First-principles data

amorphous oxide with a metal composition of In:Ga:Zn = 3:2:1, O atom (bonded to 3 In and 1 Zn; 3.95 Å from the defect) at an O vacancy holding two H (charge +2; as one H on metal and a hydroxyl; the missing O was bonded to 2 In, 1 Ga and 1 Zn; nearest metals Ga at 1.9 Å, Zn at 2.4 Å, In at 2.7 Å, In at 3.0 Å and In at 3.7 Å) by HSE06 on r2SCAN geometries (remark: such values missed their lab check; a learned potential made the glass) => C_Q (e²qQ/h) of ¹⁷O 1.72 MHz
amorphous In-Ga-Zn oxide (In:Ga:Zn = 1:1:4), O atom (bonded to 1 Ga and 3 Zn; 2.76 Å from the defect) at interstitial H (charge -1; as H on metal; nearest metals Zn at 1.7 Å, Zn at 1.8 Å, Zn at 2.4 Å, Zn at 2.6 Å and Zn at 2.6 Å) by LAK on r2SCAN geometries (remark: such values missed their lab check; a learned potential made the glass; usually not the lowest form at this charge) => C_Q (e²qQ/h) of ¹⁷O 2.37 MHz